CoTi intermetallic, slab cut parallel to the (110) plane, approx. thickness 8 Å, Mn instead of the outermost Ti
functional: PW91
work function Φ: 4.22 eV

lithium rhodium hydride Li$_{4}$RhH$_{4}$ in I4/m, O substitutional on H (O$_{\mathrm{H}}$), 1 of 16 replaced
functional: DFT-PBEsol
lattice parameter a: 6.261 Å
cell parameter along the c axis: 3.997 Å
d$_{avg}$ (doped site to nearest atom): 1.821 Å
relative variation of the volume per atom: 0.270 %

Zn$_{5}$In intermetallic in R32, Al substitutional on Zn (Al$_{\mathrm{Zn}}$) (9-fold site), 1 of 20 replaced
functional: DFT-PBE
lattice parameter a: 4.616 Å
cell parameter along the c axis: 17.66 Å
average of the 9 shortest interatomic distances from the doping site: 2.847 Å
relative variation of the volume per atom: 0.469 %

AgCu$_{2}$ intermetallic in P$\bar{3}$m1, (10$\bar{1}$0) facet, 9.3-Å-thick slab
functional: DFT (LDA)
remark: doubtful: it includes the strain energy of another functional's geometry
surface energy per unit area: 1.44 J/m2

B1 titanium carbide, neutral missing C atom (v$_{\mathrm{C}}$), 32-atom cell, Ti-rich growth conditions
functional: DFT-PBE
remark: doubtful: it includes the strain energy of another functional's geometry
E$_{form}$: -0.99 eV

ordered RuGe$_{0.5}$Si$_{0.5}$ in P2$_{1}$, (001) facet, 4.8-Å-thick slab
functional: DFT-PBE
work function Φ: 4.64 eV

W, (110) film, about 11 Å thick, with Fe for the outermost W
functional: DFT-PBE
net magnetization: 0.95 μB/atom

tungsten molybdenum silicide W$_{2}$MoSi$_{6}$ in C222, (001) facet, 13.2-Å-thick slab
functional: DFT-PBEsol
work function Φ: 4.33 eV